Simulation summary

At the rev-vdW-DF2 level, As in place of one Al atom 1.1 Å below the Al-terminated Al3Ta(110) surface shows a z(As) − z(top atoms of clean surface) of -0.93 angstrom, an off-site relaxation distance of arsenic of 0.12 angstrom, a distance between As and the closest Ta atom of 2.66 angstrom, a distance between As and the closest Al atom of 2.77 angstrom, a q_Bader(As) of -1.25 e and a maximum host-atom displacement of 0.08 angstrom.
According to DD-PBE0 on r2SCAN+rVV10 geometries, Ba-alloyed RP Sr₂TiO₄ (2 Sr → Ba per 4 f.u.) (lowest arrangement found, stress-free, space group Pmma) (remark: not checked against measurements) has a calculated band gap E_g of 3.7 eV.
According to hybrid DFT (HSE06), interstitial oxygen in a stack of amorphous HfO₂ sandwiched between W(110) electrodes (2.2 Å from the electrode's outer plane at interface 2, 8.8×10¹³ per cm²) (remark: one site in one model; includes another atom's leaving its site) has a Bader electron transfer from the defect to the electrode of -0.95 and a Bader charge of the O atom of -1.35 e.
According to HSE06 on r2SCAN geometries, an O atom (bonded to 2 In and 1 Ga; 2.62 Å from the defect) at interstitial H (charge -1; as H on metal; nearest metals In at 1.8 Å, In at 2.0 Å, Ga at 2.8 Å, In at 3.0 Å and In at 3.6 Å) in In-Ga-O in the amorphous phase (In:Ga at. ratio 1:2) (remark: such values missed their lab check; a learned potential made the glass; usually not the lowest form at this charge; includes a lasting rearrangement of the glass) has a NQCC C_Q for ¹⁷O of 4.74 MHz.
According to DFT (r2SCAN), wurtzite AlN with 16.7% B and 16.7% Gd on the cation sublattice (stress-free, one quasi-random Al32B8Gd8N48 cell) (remark: the same calculation in r2SCAN+rVV10 missed its lab check) has an ε_xx^∞ (x ⊥ c) of 5.04 and an ε_zz^∞ (z ∥ c) of 5.11.
At the DD-RSH-CAM level, Ni on C's site in 3C-SiC (space group F-43m) (remark: less sure for a partly filled d or f shell; this method missed its lab check) shows a charge-state transition level (+2/+1) referenced to the VBM of 1.80 eV, a charge-state transition level (+2/+1) under the CBM of 0.64 eV, a charge-state transition level (+1/0) referenced to the VBM of 2.18 eV and a donor ionization energy (+1/0) of 0.27 eV.
At the a collision-limit estimate on PBE0-D3(BJ) level, the gas-phase reaction BMe2Br → BMeBr + Me (remark: not checked against measurements) shows a log₁₀ of the upper-bound high-pressure-limit rate coefficient in s⁻¹ at 200 °C of -28.5, a log₁₀ of the upper-bound high-pressure-limit rate coefficient in s⁻¹ at 300 °C of -20.2 and a log₁₀ of the upper-bound high-pressure-limit rate coefficient in s⁻¹ at 400 °C of -14.5.
According to LDA on r2SCAN+rVV10 geometries, a shorted Hf₀.₅Zr₀.₅O₂ FeCAP (Pca21 phase, (001) orientation) with IrAl(110) on both sides (8 cation planes thick, ordered alloy, CsCl-type IrAl strained to fit the film, abrupt single-domain model, polarization counted from cubic fluorite, polarized from bottom to top, with one O vacancy in the outermost layer at the bottom interface, one per 79 Å², neutral cell) (remark: not checked against measurements) has an uncorrected vacancy formation energy referenced to O₂ at 0 K of 3.58 eV.